Computed values

Hf<sub>3</sub>OZr<sub>6</sub> (Cmc2<sub>1</sub>), point defect H<sub>i</sub>; r2SCAN; binding energy of a single interstitial H atom: 0.61 eV; lattice volume expansion due to a single hydrogen interstitial: 3.0 Å³; change in total magnetic moment of the cell on adding one H atom: 0.00 Bohr magnetons
Al<sub>2</sub>Pd (Fm-3m), point defect H<sub>i</sub>; r2SCAN; binding energy of a single interstitial H atom: -0.64 eV; lattice volume expansion due to a single hydrogen interstitial: 3.3 Å³; change in total magnetic moment of the cell on adding one H atom: 0.00 Bohr magnetons
Cu<sub>8</sub>Ge<sub>3</sub> (C2/m), point defect H<sub>i</sub>; r2SCAN; binding energy of a single interstitial H atom: -0.89 eV; lattice volume expansion due to a single hydrogen interstitial: 4.6 Å³; change in total magnetic moment of the cell on adding one H atom: 0.00 Bohr magnetons
NiAs-type aluminum monophosphide (P6<sub>3</sub>/mmc), point defect H<sub>i</sub>; r2SCAN; binding energy of a single interstitial H atom: -0.84 eV; lattice volume expansion due to a single hydrogen interstitial: 8.9 Å³; change in total magnetic moment of the cell on adding one H atom: 0.00 Bohr magnetons
fluorite-type cobalt disilicide (Fm-3m), point defect H<sub>i</sub>; r2SCAN; binding energy of a single interstitial H atom: -0.89 eV; lattice volume expansion due to a single hydrogen interstitial: 2.8 Å³; change in total magnetic moment of the cell on adding one H atom: 0.00 Bohr magnetons
Al<sub>3</sub>C<sub>4</sub>Hf<sub>2</sub> (P6<sub>3</sub>/mmc), point defect H<sub>i</sub>; r2SCAN; binding energy of a single interstitial H atom: -1.26 eV; lattice volume expansion due to a single hydrogen interstitial: 2.8 Å³; change in total magnetic moment of the cell on adding one H atom: 0.00 Bohr magnetons
Mg<sub>4</sub>PdSr (Cmcm), point defect H<sub>i</sub>; r2SCAN; binding energy of a single interstitial H atom: 0.50 eV; lattice volume expansion due to a single hydrogen interstitial: 0.0 Å³; change in total magnetic moment of the cell on adding one H atom: 0.00 Bohr magnetons
GeNSc<sub>2</sub> (P6<sub>3</sub>/mmc), point defect H<sub>i</sub>; r2SCAN (remark: in a cell of 24 atoms); binding energy of a single interstitial H atom: -0.19 eV; lattice volume expansion due to a single hydrogen interstitial: 2.3 Å³